DFT results

- Sr3Pd7Sb2 in #10: r2SCAN meta-GGA 400–700 nm absorption cross section per volume of a sphere in water in the small-particle limit 22 μm²/μm³, 700–1350 nm absorption cross section per volume of a sphere in water in the small-particle limit 7.7 μm²/μm³
- Li2ZnSi in #194: r2SCAN meta-GGA 400–700 nm absorption cross section per volume of a sphere in water in the small-particle limit 5.0 μm²/μm³, 700–1350 nm absorption cross section per volume of a sphere in water in the small-particle limit 1.8 μm²/μm³
- SrCu2Ga in R-3m: r2SCAN meta-GGA 400–700 nm absorption cross section per volume of a sphere in water in the small-particle limit 41 μm²/μm³, 700–1350 nm absorption cross section per volume of a sphere in water in the small-particle limit 3.5 μm²/μm³
- Y3SeS2 in Immm: r2SCAN meta-GGA 400–700 nm absorption cross section per volume of a sphere in water in the small-particle limit 62 μm²/μm³, 700–1350 nm absorption cross section per volume of a sphere in water in the small-particle limit 3.1 μm²/μm³
- MoPd2Au in #123: r2SCAN meta-GGA 400–700 nm absorption cross section per volume of a sphere in water in the small-particle limit 11 μm²/μm³, 700–1350 nm absorption cross section per volume of a sphere in water in the small-particle limit 4.1 μm²/μm³
- HfTi2As2 in #127: r2SCAN meta-GGA 400–700 nm absorption cross section per volume of a sphere in water in the small-particle limit 15 μm²/μm³, 700–1350 nm absorption cross section per volume of a sphere in water in the small-particle limit 4.7 μm²/μm³
- YMg2Pt in #63: r2SCAN meta-GGA 400–700 nm absorption cross section per volume of a sphere in water in the small-particle limit 24 μm²/μm³, 700–1350 nm absorption cross section per volume of a sphere in water in the small-particle limit 5.8 μm²/μm³
- Mg2Rh in #189: r2SCAN meta-GGA 400–700 nm absorption cross section per volume of a sphere in water in the small-particle limit 17 μm²/μm³, 700–1350 nm absorption cross section per volume of a sphere in water in the small-particle limit 5.9 μm²/μm³